We ran r2SCAN on orthorhombic Ni2SnP in Pnma and found that its magnetization M is 0.00 Bohr magnetons per atom.
We ran r2SCAN on rhombohedral Ba2Sr(PO4)2 in R-3m and found that its bulk modulus B0 is 83 GPa.
When orthorhombic Ca23Zr4VO32 in Cmmm is calculated with r2SCAN0, the formation energy from the elements is -3.33 eV atom⁻¹.
We ran r2SCAN on Li15Ge4 in I-43d and found that its magnetization M is 0.00 Bohr magnetons per atom.
When the (21-3) surface of Pt6Si5 in P21/m is calculated with RPBE, the WF is 4.90 eV.
When brown phase BaNd2CuO5 is calculated with HSE06 (remark: 4f levels left out), the theoretical lowest direct bandgap is 3.88 eV and the theoretical band gap with SOC is 3.59 eV.
When B in an interstitial position (B_i) in monoclinic Co6Al19 in C2/m is calculated with r2SCAN, the binding energy of a single interstitial B atom is -1.19 eV, the V(host + one B atom) − V(host) is 1.0 Å^3 and the difference in total cell magnetic moment (with minus without one interstitial B atom) is 0.00 μ_B.
When cubic magnesium orthogermanate (Mg2GeO4) in Fd-3m is calculated with a learned potential, on slabs that it relaxed and DFT didn't, the Wulff-averaged surface energy from slabs optimized by a machine learning interatomic potential without DFT relaxation is 1.93 J/m2, the Wulff area fraction of the main facet family from slabs relaxed with a machine-learning potential but not with DFT is 50 %, the Wulff shape flatness (MLIP-relaxed slabs, no DFT relaxation) is 1, the elongation of the Wulff polyhedron based on surface slabs relaxed by a machine-learned force field instead of DFT is 1 and the Wulff particle sphericity Ψ (surface slabs relaxed by a machine-learning force field, not DFT) is 0.95.
When Na on Sc's site in scheelite ScVO4 is calculated with the study of a defect in HSE06 (with r2SCAN's lattice and size correction), the HSE06 donor ionization energy is 3.52 eV, the EA − E_VBM of the defect (HSE06) is 1.21 eV and the deepest defect transition level measured from the nearer of the VBM and CBM (HSE06) is 1.21 eV.
We ran r2SCAN+rVV10 on HfO2 in Pca21 and found that its formation energy from the elements is -3.85 eV atom⁻¹. Experiment gives HfO2 (phase not stated) a formation enthalpy of -271 kcal/mol (298 K).
When La3Fe5O12 in Ia-3d is calculated with r2SCAN, the average volume per atom is 12.9 A^3/atom.
We ran r2SCAN+U+rVV10 on trigonal CoAs2O6 in P-31m and found that its average volume per atom is 9.8 A^3/atom.